r2SCAN+D3(BJ) predicts that the neutral titanium vacancy (V_Ti) (site 1 of 2) in Ti₃SiO₈ (P2/m, No. 10) (48-atom cell, from the pure elements) has a defect formation energy of 15.3 eV. HSE06 gives a neutral Ba interstitial in BaScP2O8 (P-3m1) (36-atom cell, from the pure elements) (remark: doubtful: it includes the strain energy of another functional's geometry) a defect formation energy of -10.1 eV. PET-MAD-S 1.6 (machine-learned potential) predicts that a neutral scandium interstitial (Scᵢ) in scandium nickel silicide ScNiSi₃ (Cmmm, No. 65) (50-atom cell, from the pure elements) has a defect formation energy of 1.0 eV. PBEsol predicts that a neutral copper interstitial (Cuᵢ) in copper cobalt telluride CuCo₂Te₄ (I4₁/amd, No. 141) (28-atom cell, from the pure elements) has a defect formation energy of 0.9 eV. r2SCAN+SOC predicts that the neutral tin vacancy (V_Sn) (next to 3 Rh) in intermetallic Mg₄IrRhSn₂ (P-6m2, No. 187) (32-atom cell, from the pure elements) (remark: doubtful: it includes the strain energy of another functional's geometry) has a defect formation energy of 3.0 eV. r2SCAN+D3(BJ)-ATM predicts that a neutral Zn vacancy (next to 2 V and 10 Zn) in VZn7 (Fm-3m) (32-atom cell, V-rich) (remark: doubtful: the cells may be in different spin or electronic states, so their differences needn't come from the stated change) has a defect formation energy of 0.0 eV. r2SCAN+rVV10 predicts that the neutral tantalum vacancy (V_Ta) (site 1 of 3) in MoTa₃Si₂C₆ (P3m1, No. 156) (48-atom cell, from the pure elements) (remark: doubtful: it includes the strain energy of another functional's geometry) has a defect formation energy of 4.4 eV. r2SCAN+D3(BJ) predicts that a neutral strontium interstitial (Srᵢ) in strontium lutetium tungsten oxide Sr₂LuWO₆ (C2/m, No. 12) (30-atom cell, from the pure elements) (remark: doubtful: it includes the strain energy of another functional's geometry) has a defect formation energy of 5.1 eV. SevenNet-l3i5 (machine-learned potential) predicts that the neutral copper vacancy (V_Cu) in titanium copper antimonide TiCuSb (I4/mmm, No. 139) (30-atom cell, from the pure elements) has a defect formation energy of 0.4 eV. HSE06 gives a neutral Nb-on-Ge antisite in Nb3Ge2 (P4/mbm) (30-atom cell, Ge-rich) (remark: doubtful: it includes the strain energy of another functional's geometry) a defect formation energy of 3.7 eV. PBEsol gives a neutral Al-on-P antisite (site 2 of 4) in GaAl4P4As (Cm) (30-atom cell, from the pure elements) a defect formation energy of 4.4 eV. r2SCAN+rVV10 predicts that neutral vanadium on the tantalum site (next to 3 Ta, 1 Ti and 12 V) in intermetallic TiTa₃V₈ (P3m1, No. 156) (36-atom cell, from the pure elements) has a defect formation energy of 0.8 eV. r2SCAN gives the neutral silicon vacancy (V_Si) (site 6 of 7) in ordered Ge₀.₁₂₅Si₀.₈₇₅ (Pmn2₁, No. 31) (32-atom cell, Si-rich) (remark: doubtful) a defect formation energy of 3.7 eV. PBEsol predicts that the neutral scandium vacancy (V_Sc) (20-fold site) in intermetallic Sc₃Fe₇Ga₂ (C2/m, No. 12) (36-atom cell, from the pure elements) has a defect formation energy of 3.6 eV. HSE06 predicts that a neutral Y vacancy (3-fold site) in Y8CTe3S3 (R-3m) (30-atom cell, from the pure elements) (remark: doubtful: it includes the strain energy of another functional's geometry) has a defect formation energy of 1.8 eV. HSE06 predicts that the neutral zirconium vacancy (V_Zr) (site 2 of 2) in InZr₄C₂Se (P-6m2, No. 187) (32-atom cell, from the pure elements) (remark: doubtful: it includes the strain energy of another functional's geometry) has a defect formation energy of 5.8 eV.